DFT results

* (100) tetragonal CaAgCuSi2 surface [#119], 4.1 Å film: hybrid DFT (HSE06) work function 3.50 eV
* (100) tetragonal Sn2HgBi2 surface [#127], 4.3 Å film: hybrid DFT (HSE06) work function 3.98 eV
* Ag2Te3 [Immm], (010) surface, 13.0 Å film: DFT (PBEsol) (remark: doubtful) work function 3.92 eV
* MgPd2 [Pnma], (100) surface, 10.9 Å film: DFT (r2SCAN) work function 4.32 eV
* (100) triclinic SnHgS2 surface [#2], 11.2 Å film: HISS (remark: doubtful) work function 5.35 eV
* Sc4FeTe [C2/c], (001) surface, 7.6 Å film: optPBE-vdW work function 3.29 eV
* (010) orthorhombic FrHPo surface [#38], 6.2 Å film: DFT (r2SCAN) work function 2.15 eV
* (100) orthorhombic CaLa2Ni2 surface [#65], 8.3 Å film: MS-PBEl (remark: doubtful: the cells may differ in a second way, such as a distortion that only some of them made, so their differences needn't come from the stated change) work function 2.17 eV